{"formula": "Cs₁₀Cu₂Se₅Te₂", "sg": "Cm", "xc": "PBE", "net spin moment [μ_B/atom]": 0.00}
{"formula": "O₅S₂Ti₂Y₂", "sg": "I4/mmm", "xc": "PBE", "cell volume per atom [A^3/atom]": 15.0}
{"formula": "LiMg₃Mn₂Te₆", "sg": "P1", "xc": "r2SCAN", "site magnetic moment (max.) [Bohr magnetons]": 4.42, "magnetization [T]": 0.00, "E(lowest non-FM order) − E(FM) [meV per magnetic atom]": -27}
{"formula": "CeSi₂Ti₂", "sg": "I4/mmm", "xc": "PBE", "cell volume per atom [A^3/atom]": 18.8}